Formula & System & Method & Distance between B and its 4 nearest In neighbours [Å] & Spring constant along the B–In axis for each of the 4 nearest In atoms [eV/Å²] \\
\hline
ZB indium(III) phosphide & B_P defect, charge -2 & DFT (PBEsol) & 2.26 & 7.3 \\